Calculated properties

r2SCAN meta-GGA run on orthorhombic VWBC (Pmn2_1, No. 31), SL with (m, n) = (1, 1) finished: formation energy = -0.1 eV/atom
TM run on BaPtRuGe2 (I-4m2) (remark: doubtful: it includes the strain energy of another functional's geometry) finished: formation energy = -0.6 eV/atom
SevenNet-l3i5 (machine-learned potential) run on monoclinic Si2Ge2N4SO (Cm, No. 8), SL with (m, n) = (2, 2) finished: formation energy = -0.8 eV/atom
HSE06 hybrid DFT run on trigonal Ag2AlGaS4 (P3m1, No. 156), SL with (m, n) = (2, 2) finished: formation energy = -0.7 eV/atom